ligand exchange between [HfF3(OH)3]²⁻ and HF in water (yielding [HfF4(OH)2]²⁻ + H2O); r2SCAN-D4/SMD//B3LYP-D4 with 12 explicit outer waters (remark: not checked against measurements, and ωB97M-V/SMD's mean absolute error on binding constants is 1.8 log units); common logarithm of the reaction equilibrium constant at 25 °C: 8.7
decomposition of chemisorbed or physisorbed SiClI2 to surface-bound SiClI and I on Ni/Si-terminated NiSi(111); harmonic transition-state theory on RPBE//rev-vdW-DF2 (remark: the surface itself rearranges; a bond is so stretched that an adsorbate may be little more than its pieces); log10 kb (s⁻¹ per site, unit coverages) at 300 °C: 5.3
short-circuited metal-ferroelectric-metal capacitor of P4mm PbTiO3(001) with RuO2-terminated SrRuO3(001) as the metal, 17 cation planes thick, ending in PbO, cubic perovskite SrRuO3 strained to fit the film, abrupt single-domain model, with Ba in place of all the outermost cations at its top interface, polarized away from the top interface, planes counted from the interface that the polarization points away from; r2SCAN+rVV10 (remark: not checked against measurements); out-of-plane polar displacement of cations relative to anions in cation layer 7: 0.26 angstrom; out-of-plane polar displacement of cations relative to anions in cation layer 8: 0.22 angstrom; out-of-plane polar displacement of cations relative to anions in cation layer 9: 0.26 angstrom; out-of-plane polar displacement of cations relative to anions in cation layer 10: 0.22 angstrom; out-of-plane polar displacement of cations relative to anions in cation layer 11: 0.26 angstrom; out-of-plane polar displacement of cations relative to anions in cation layer 12: 0.22 angstrom
CH(ads) → C(ads) + H(ads) on Pt(111); harmonic transition-state theory on r2SCAN+rVV10//rev-vdW-DF2 (remark: the same calculation in rev-vdW-DF2 missed its lab check on barriers); log10 of the rate constant of the forward reaction in s⁻¹ at 200 °C: 2.6; log10 of the rate constant of the forward reaction in s⁻¹ at 300 °C: 4.5; log10 of the rate constant of the forward reaction in s⁻¹ at 400 °C: 5.8; log10 kb (s⁻¹ per site, unit coverages) at 300 °C: 5.8
amorphous Ta2O5 with 4.7 OH per nm², carrying the product of O-H* + Ru(EtCp)2 → O-Ru(EtCp)* + EtCpH, reaction Ru(EtCp)* + H2 → RuH(EtCp)* + H* (with that H on an atom that held the fragment), 1.27 nm² cell, gas at 10 Pa; transition-state theory on HSE06-D3(BJ)//r2SCAN+rVV10 (remark: not checked against measurements; one patch of a glass that a learned potential made; the slab has a lower form); log10 of the rate constant of the reverse reaction in s⁻¹ at 250 °C: 8.6
gas-phase dissociative ionization e⁻ + AsHMe2 → AsMe2⁺ + H + 2 e⁻; ωB97M-V//ωB97X-D3(BJ) (remark: not checked against measurements); thermochemical onset at 0 K: 10.80 eV
Ar–Ta pair (neutral atoms, isolated), lowest-lying state found, rV(r)/(Z_1Z_2) in atomic units; scalar-relativistic r2SCAN (remark: not checked against measurements); interatomic screening function at 0.7 Å separation: 0.0213; interatomic screening function at 0.8 Å separation: 0.0149; interatomic screening function at 0.9 Å separation: 0.0104
HfO2 in space group Pca2₁ (No. 29), single-domain (001) epitaxial film at +1% in-plane biaxial strain, 1 ∥ long axis, 3 ∥ polarization defined relative to the fluorite phase; DFT-PBEsol (remark: not checked against measurements); elastic stiffness constant C44: 90 GPa; elastic stiffness constant C55: 85 GPa; elastic stiffness constant C66: 124 GPa
BH3 on O-precovered Mo(110) (8.0 O/nm²), periodic surface cell of 1.12 square nanometres; rev-vdW-DF2 (remark: the layer rearranges into a higher form than its reference, and a lower one may exist); shortest B-Mo distance (adsorbate B, surface Mo): 2.26 angstrom; shortest H-Mo distance (adsorbate H, surface Mo): 1.99 angstrom; longest B-H bond length in the adsorbate: 1.27 angstrom
La/Ga co-doped SrTiO3 perovskite (1 La replacing Sr and 1 Ga replacing Ti per 8 f.u.), a single unstressed quasi-random cell; DFT (LDA) (remark: not checked against measurements); formation energy relative to 0.875 perovskite SrTiO3 + 0.125 perovskite LaGaO3: -2.5 meV per formula unit
an NbOI2-type monolayer of NbOCl2, at +4% biaxial strain, in a form with no polar shift, on the polar form's lattice; HSE06 on r2SCAN+rVV10 geometries (remark: not checked against measurements); ΔE relative to the polar phase: 483.51 meV per 8-atom cell
heavily doped InAs (F-43m) with 3.7% substitution of As by S ([S] = 6.6×10²⁰ cm⁻³), periodically arranged neutral impurities, cell dimensions from r2SCAN+rVV10 for the undoped crystal, no spin-orbit interaction; LAK on r2SCAN geometries (remark: not checked against measurements); M_rms·V_cell for dopant scattering of electrons (q = 0.60 Å⁻¹, states 1.21 eV from Ec): 150 eV Å³
thermal NiAl ALD (substrate: Al/Ni-terminated NiAl(110), first pulse: Ni(CO)4, second pulse: Al(CH3CH(CH2)CH3)3), doses: 10 Pa for 2 s then 100 Pa for 10 s, with 5 s purges; a mean-field microkinetic model on RPBE//rev-vdW-DF2 (worse than guessing on published processes) (remark: this model missed its lab check; growth from the precursor alone may be false; the model has no sink for the precursor's carbon, so any that stays limits growth; no growth of NiAl; that may be false, as this functional puts deposition too far uphill); net Al GPC at 100 °C: 0.00 atoms/nm²; net Ni GPC at 100 °C: 0.00 atoms/nm²; net Al GPC at 200 °C: 0.00 atoms/nm²; net Ni GPC at 200 °C: 0.00 atoms/nm²; net Al GPC at 300 °C: 0.00 atoms/nm²; net Ni GPC at 300 °C: 0.00 atoms/nm²
Ru (P63/mmc, No. 194), exchange of a solute Mn atom with a neighboring Ru vacancy, 2.7 Å hop along (1, 1, 0) in fractional coordinates; DFT-r2SCAN (remark: not checked against measurements); activation barrier for the jump: 1.25 eV
the reaction CH2N(CH2)CHC(CH2)O* → CH2NCHC(CH2)O* + CH2* on Cu(111); r2SCAN+rVV10//rev-vdW-DF2 (remark: not checked against measurements); reaction energy with each species adsorbed separately: 0.45 eV
RuTi (Pm-3m, No. 221), Mo diffusion via vacancies, substituting for Ru, as a complex with a vacant Ru site; RPBE on r2SCAN geometries (remark: the same calculation in r2SCAN missed its lab check; an upper bound); activation energy of diffusion at a fixed vacancy concentration: 4.00 eV